{"formula": "tetragonal CaAuPtGe2", "sg": "I-4m2", "xc": "HSE12s+SOC", "calculated band gap [eV]": 0.0}
{"formula": "rhombohedral PbGe3", "sg": "R-3m", "xc": "PBEsol", "formation energy [eV/atom]": 0.2}
{"formula": "trigonal HfPd2O6", "sg": "P-31m", "xc": "PBEsol", "elastic constant C13 [GPa]": 178.8, "elastic constant C33 [GPa]": 234.8, "elastic constant C44 [GPa]": 137.7, "Poisson's ratio (Hill average)": 0.313, "longitudinal speed of sound in a polycrystal [km/s]": 6.508, "transverse speed of sound in a polycrystal [km/s]": 3.398}
{"formula": "Heusler MnCo2Si", "case": "(001) biaxial strain, ε = -0.5%", "xc": "HSE06", "lowest optical phonon at the zone centre (negative if imaginary) [cm⁻¹]": 276.2}
{"formula": "tetragonal Ti2Bi", "sg": "I4/mmm", "case": "(100) biaxial strain, ε = +1%", "xc": "r²SCAN", "remark": "without LO-TO splitting", "highest zone-center phonon frequency [cm-1]": 274}
{"formula": "Ga4PAs3", "sg": "I-42m", "xc": "r²SCAN", "shear modulus (Hill average) [GPa]": 50.04, "Young's modulus (Hill average) [GPa]": 123.2, "elastic constant C11 [GPa]": 123.5, "elastic constant C12 [GPa]": 52.82, "elastic constant C13 [GPa]": 52.88}
{"formula": "cubic TaRhCo4", "sg": "F-43m", "xc": "PBEsol", "bulk modulus [GPa]": 248}
{"formula": "orthorhombic TiTaRuAl", "sg": "Pmmm", "xc": "HISS", "calculated band gap [eV]": 0.0}
{"formula": "CaZnAl4", "sg": "F-43m", "case": "on the lattice of CaMgAl4", "xc": "r²SCAN", "calculated band gap [eV]": 0.0}
{"formula": "tetragonal ordered AgIn0.5Ga0.5", "sg": "P4/mmm", "xc": "LDA", "density of states within about 0.2 eV of the Fermi level [states/eV per atom]": 0.333}
{"formula": "rhombohedral Pb3SnO6", "sg": "R-3", "case": "+2% [11-20] uniaxial strain", "xc": "LDA", "energy relative to the unstrained cell [meV/atom]": 2.541, "uniaxial stress, positive in tension [GPa]": 2.984}
{"formula": "orthorhombic LiBaSrCuO4", "sg": "Pmmm", "xc": "HSE06", "mean distance from Ba to its 8 nearest neighbours [Å]": 2.716}